a Si vacancy near the interface of SiO2 on Si(111) (1.5 Å into the Si from interface 2, at a site bonded to 4 Si) was studied in HSE06 (remark: one site in one model; one charge is only metastable; the defect moves or rebonds away from this site; includes a wider rearrangement of the stack; this method missed its lab check), where its +1/0 CTL with respect to the VBM of Si equals -0.08 eV, its CTL (+1/0) depth below the Si CBM equals 1.21 eV, its (+1/0) charge transition level above the VBM of amorphous SiO2 equals 3.57 eV and its E_CBM(a-SiO2) − ε(+1/0) equals 3.90 eV. Within HSE06, interstitial H near the interface of HfO2 on Si(001) (0.8 Å into the amorphous HfO2 from interface 2, the lower (001) face of Si against HfO2, bonded to 1 O at charge +1, bonded to 2 Hf at charge -1) (remark: one site in one model; one charge is only metastable; its rebonding leaves an atom further out short of a bond; its depth differs with its charge; this method missed its lab check) is found to have a 0/-1 CTL with respect to the VBM of Si of -0.36 eV, a CTL (0/-1) depth below the Si CBM of 1.48 eV, a (0/-1) charge transition level above the VBM of amorphous HfO2 of 2.49 eV and an E_CBM(a-HfO2) − ε(0/-1) of 3.07 eV. Within r2SCAN, interstitial oxygen near the HfSiO4/Si(001) heterointerface (interface 2, HfSiO4 against the lower (001) face of Si, 0.5 Å into the Si, bonded to 3 Si when charged +2, to 2 Si when charged -2) (remark: one site in one model; one charge is only metastable; its rebonding leaves an atom further out short of a bond; the same calculation in HSE06 missed its lab check) is found to have a 0/-1 CTL with respect to the VBM of Si of 3.35 eV and a 0/-2 CTL with respect to the VBM of Si of 2.06 eV.